Calculated properties

PET-OMat-S (machine-learned potential) predicts that Ru2Co2Ag [I4mm] (lattice fixed to that of Ru2Co2Cu) has a bulk elastic modulus of 308 GPa.

Stillinger-Weber (force field) gives Zn3Hg2Se5 [R3m] a bulk elastic modulus of 61 GPa.

MACE-MPA-0 (machine-learned potential) gives LaAuAl [C2/m] a bulk elastic modulus of 43 GPa.

PET-MAD-S 1.6 (machine-learned potential) predicts that RbLiZnS2 [I-4m2] has a bulk elastic modulus of 32 GPa.

PET-OMAD-S (machine-learned potential) predicts that Cd2Zn4Se3S3 [P1] has a bulk elastic modulus of 64 GPa.

As measured, HfO2 (PbCl2 type, Pnma) has a bulk modulus of 340 GPa. DFT-r2SCAN predicts that cubic hafnia [Fm-3m] has a bulk elastic modulus of 271 GPa.

DFT-PBEsol gives A15 V3Sn a bulk elastic modulus of 179 GPa.

rigid-ion Morse (force field) gives Ba2SnO4 [Fddd] a bulk elastic modulus of 47 GPa.

DFT-PBEsol predicts that Zr2PdCu [P4/mmm] has a bulk elastic modulus of 142 GPa.

EAM (force field) gives Co7Pd [Imm2] a bulk elastic modulus of 185 GPa.

DFT-r2SCAN predicts that In4NP3 [P3m1] has a bulk elastic modulus of 76 GPa.

rVV10 predicts that C7Cl5N [Pc] has a bulk elastic modulus of 13 GPa.

DFT-r2SCAN gives Pd2PTe3 [P-3m1] a bulk elastic modulus of 45 GPa.

PET-OMAD-S (machine-learned potential) gives Nb3TiSi2Sn2 [P3m1] a bulk elastic modulus of 121 GPa.

DFT-r2SCAN gives B2AsBi [R3m] a bulk elastic modulus of 102 GPa.

PET-OMat-S (machine-learned potential) gives Hf2Co2Cu [P4/mbm] a bulk elastic modulus of 148 GPa.